Simulation summary

With r2SCAN+rVV10, we obtain for NpFr2Cl6 (Fm-3m) a volume of 33 Å³ per atom. With r2SCAN meta-GGA, we obtain for AlZnBaGe2 (I-4m2) an energy of formation of -0.4 eV per atom.